CaGa$_{6}$Y$_{2}$ (No. 191) by r2SCAN, from the optical spectrum => free-carrier plasma frequency ω$_{p}$ 3.84 eV
CaTeBrF (P4/nmm) by r2SCAN+rVV10 => energy width ΔE of the transparent range above the lowest plasmon resonance 0.00 eV, energy width of the hyperbolic regime 1.00 eV, metric chroma (C*) 8, L* 60, a* -7, color coordinate b* 3
Hf2Au2GaAl (P-4m2) by HSE => calculated electronic band gap 0.9 eV
Br$_{2}$NbSe$_{2}$ (No. 2) by r2SCAN+rVV10 => maximum eigenvalue of the hole effective-mass tensor 6.51 m₀, energy separation between the highest and second-highest valence bands at the VBM k-point 1.12 eV, minimum interband spacing to the next-higher band over near-edge electron states 0.59 eV, minimum splitting between the top two valence bands near the VBM 0.78 eV, average in-plane m$_{h}$* 3.65 m₀
CsInSnTe$_{4}$ (No. 82) by HSE => calculated electronic band gap 1.6 eV
F$_{9}$K$_{2}$O$_{4}$Ta$_{3}$ (No. 187) by a learned potential, harmonic, on a structure that the potential relaxed and DFT didn't => lowest Γ-point optical phonon frequency from a machine-learned potential (negative if imaginary) -19 1/cm, ω$_{max}$(Γ) (MLIP, no LO-TO splitting) 897 1/cm, phonon ω$_{min}$ over cell-doubling q (ML potential, < 0 if imaginary) -27 1/cm, wavenumber of the largest imaginary mode from a machine-learned force field (written as negative, 0 if absent) -27 1/cm, phonon ω$_{max}$ (MLIP) 978 1/cm
cubic rhenium(VI) oxide (No. 221) by r²SCAN => formation energy per atom -1.8 eV/atom [experiment: formation enthalpy = -147 kcal/mol, or -1.59 eV/atom (298 K)]
CCe$_{3}$Sn (No. 221) by r2SCAN+rVV10 => cell volume per atom 25 A^3/atom
PtScY (No. 62) by GGA-PBE => formation energy per atom -1.0 eV/atom
MoNiP2 (P63/mmc) by GGA-PBEsol => cell volume per atom 13 A^3/atom
Ga$_{2}$MgY$_{2}$ (No. 127), wavelength: 633, thickness: 10 by PBE, from the optical spectrum => free-carrier plasma frequency ω$_{p}$ 3.10 eV
CuZn (No. 62) by PBEsol, fully quasi-harmonic => direction-averaged CLTE (PBEsol, full QHA, T = 300 K) 19.6 ×10⁻⁶ K⁻¹